Simulation summary

Q: What does HSE06 with spin-orbit coupling where it matters, over all directions give for rhombohedral CaFeMoSb2(PO4)6 (R3, no. 146) (carriers: both) (remark: without spin-orbit coupling)?
A: The electron effective mass m* is 28.17 m0.

Task: estimate the r2SCAN+rVV10 result for rock-salt lithium iodide.
Answer: electron effective mass m* 0.57 m0

Q: What does r2SCAN+rVV10 give for tetragonal Cs3AuI2 (P4/mmm, no. 123)?
A: The electron effective mass m* is 0.68 m0.

Q: What does HSE06 with spin-orbit coupling where it matters, over all directions give for CaSnO3 (R-3)?
A: The electron effective mass m* is 0.39 m0.

Task: estimate the DFT (r2SCAN) result for tetragonal Li2GaBS4 (I-4, no. 82).
Answer: electron effective mass m* 0.47 m0

Q: What does r2SCAN, without spin-orbit coupling, over all directions give for hexagonal Li3Ga2N3 (P6_3mc, no. 186)?
A: The electron effective mass m* is 0.25 m0.

Q: What does r2SCAN, without spin-orbit coupling, over all directions give for orthorhombic CuBe2AlS4 (Pmn2_1, no. 31)?
A: The electron effective mass m* is 0.62 m0.

Task: estimate the r2SCAN+rVV10 result for Al4Ge3Sb4SiO24 (Pmm2).
Answer: electron effective mass m* 0.35 m0

Q: What does r2SCAN+rVV10 give for orthorhombic lithium tellurate (Li2TeO4) (Pbcn, no. 60)?
A: The electron effective mass m* is 0.63 m0.

Task: estimate the r2SCAN+rVV10, without spin-orbit coupling, over all directions result for monoclinic MgSnO2(OH)2 (P2_1/c, no. 14).
Answer: electron effective mass m* 0.35 m0

Q: What does r2SCAN, without spin-orbit coupling, over all directions give for hexagonal ZnBe2S3 (P6_1, no. 169)?
A: The electron effective mass m* is 0.66 m0.

Q: What does HSE06 with spin-orbit coupling where it matters, over all directions give for BaSn(BO3)2 (R-3)?
A: The electron effective mass m* is 0.68 m0.

Q: What does r2SCAN+rVV10 give for triclinic GeSbO3(AsO4) (P-1, no. 2)?
A: The electron effective mass m* is 0.45 m0.

Task: estimate the r2SCAN, without spin-orbit coupling, over all directions result for alpha-quartz silica.
Answer: electron effective mass m* 0.50 m0
In experiments on SiO2 (amorphous), the electron mass is 0.5 m_e (film, tunnelling effective mass, thermally grown thin oxide, Fowler-Nordheim tunnelling).

Q: What does r2SCAN+rVV10 give for trigonal Zn3TiGe2O9 (P-3, no. 147)?
A: The electron effective mass m* is 0.86 m0.

Q: What does r2SCAN, without spin-orbit coupling, over all directions give for YAgScGaO5 (P31m)?
A: The electron effective mass m* is 0.50 m0.

Q: What does HSE06 with spin-orbit coupling where it matters, over all directions give for ilmenite-type magnesium metastannate?
A: The electron effective mass m* is 0.33 m0.